Calculated properties

According to r2SCAN+rVV10, Fm-3m Pt(111) on P63/mmc Ti(10-10) has a separation work of 6.32 J/m^2, a d_min (film–substrate) of 2.40 Å and a work function of the film minus that of the substrate of 1.85 eV.